Computed values

| Formula | Symmetry | System | Functional | Result |
|---|---|---|---|---|
| Al4Se3S3 | Cm | +1% uniaxial strain along [001] | revPBE0 | computed smallest direct gap 3.272 eV |
| sodium silver iodide Na4AgI5 | Immm | - | GGA-PBEsol | computed smallest direct gap 2.366 eV |
| ScGaAlN3 | P63mc | - | SCAN+rVV10 | computed smallest direct gap 3.365 eV |
| cesium scandium telluride CsScTe2 | P63/mmc | - | HSEsol | computed smallest direct gap 2.135 eV; hole mass (harmonic mean over directions) 0.350 m_e; shear modulus (Hill average) 19.73 GPa; Young's modulus (Hill average) 49.49 GPa; elastic constant C11 55.33 GPa; elastic constant C12 20.88 GPa |
| ordered InTeBr0.5I0.5 | Cm | - | RS-DDH | computed smallest direct gap 2.416 eV |
| ordered Sn0.25Ge0.75Se0.75Te0.25 | Pm | biaxially strained by -1.6% in the (001) plane | DFT-LDA | computed smallest direct gap 0.506 eV |
| sodium silver aluminum sulfide NaAgAl2S4 | I-4 | biaxially strained by -2% in the (001) plane | HSE06 hybrid DFT | computed smallest direct gap 3.892 eV; energy relative to the unstrained cell 2.729 meV/atom; mean in-plane stress, positive in tension -1.002 GPa |
| ordered In0.25Al0.75As0.25Sb0.75 | R3m | keeping the GaAl3AsSb3 lattice | evGW@r2SCAN | computed smallest direct gap 0.811 eV |